DFT results

When the (100) face of CoPtNi₂ (I-4m2) (5.4 Å thick layer) is calculated with DFT-PBEsol, the work function is 5.12 eV. When the (11-20) face of AuAg₃In (R3m) (5.9 Å thick layer) is calculated with DFT-HSE06, the work function is 4.18 eV. We ran DFT-PBEsol on the (10-10) face of Pd₆Ge₂Sb (P-62m) (18.5 Å thick layer) and found that its work function is 4.75 eV. We ran DFT-PBEsol on the (010) face of RuNi₅Al₆ (Cmmm) (6.1 Å thick layer) and found that its work function is 4.87 eV. When the (010) face of Y₃CoTe (P2₁/m) (5.8 Å thick layer) is calculated with DFT-r2SCAN, the work function is 2.76 eV. When the (11-20) face of Mo₃MnAl₂C₂ (P3m1) (7.4 Å thick layer) is calculated with DFT-PBEsol, the work function is 4.08 eV. When a film with its surfaces parallel to the (110) planes of TaRh₂Al (roughly 10 angstroms thick) is calculated with optB88-vdW, the work function is 4.93 eV. We ran DFT (LDA) on a (100) film of YNiSiN (about 7 Å thick (on the ordered crystal's own axes), with Co for the outermost Ni) and found that its work function is 3.60 eV. We ran EV93 on a film with its surfaces parallel to the (100) planes of BaSr₈Ca₄ (roughly 7 angstroms thick, using the ordered phase's crystallographic axes) and found that its work function is 2.38 eV. We ran DFT-r2SCAN on the (101) face of PtAu (P4/nmm) (10.6 Å thick layer) and found that its work function is 5.32 eV. We ran r²SCAN+SOC on the (110) face of AgInSn₂ (P4/mmm) (11.7 Å thick layer) and found that its work function is 4.19 eV. When the (11-20) face of YInSn (P3m1) (4.6 Å thick layer) is calculated with TASK, the work function is 4.13 eV.